We ran optB88-vdW on HfZrW2C4 in C2/m, #12 and found that its DOS within ~0.4 eV of E_F is 0.295 states/eV per atom.
We ran r2SCAN+rVV10 on a neutral selenium vacancy (V_Se) (site 1 of 2) in Hg3Zn5S6Se2 in P3m1, #156 (48-atom supercell) and found that its calculated widest gap in the density of states around E_F is 0.742 eV and its calculated occupied-unoccupied gap is 0.742 eV.
We ran HISS on TiGeN2O(010) in Cc, #9 (d_slab = 9.0 Å) and found that its IP is 6.49 eV.
When CaScInO4 in Cmc21 is calculated with PBE0-1/3, the CaSc2O4–CaIn2O4 mixing energy (Cmcm endmembers as reference) is 13.11 meV atom⁻¹.
We ran DFT-r2SCAN on alpha-bismuth sesquioxide in P2_1/c, #14 (remark: doubtful: it includes the strain energy of another functional's geometry) and found that its ΔH_f is -1.31 eV per atom. Measurements on Bi2O3 (P21/c) find a formation enthalpy of -574 kJ/mol, or -1.19 eV/atom (monoclinic, 298 K).
When a sheet of TiCl2 (titanium(II) chloride) in Fmm2, #42 (layer count 3) is calculated with HSE06+D3, the IP is 4.46 eV.
We ran DFT-r2SCAN on RuCoCu2(110) in P4/mmm, #123 (d_slab = 7.1 Å) (remark: doubtful) and found that its work function φ is 4.50 eV.
We ran HSE06+D3 on a sheet of Sb3AsSe6 in P2_1/m, #11 (1-layer slab) and found that its IP is 5.39 eV.